At the r2SCAN+rVV10 level, hexagonal CdS(0001)A on trigonal Ge2As2Te5(0001) shows a separation work of 0.40 J m⁻², a minimum atom–atom distance between film and substrate of 3.16 Å and an interface dipole of 0.50 eV.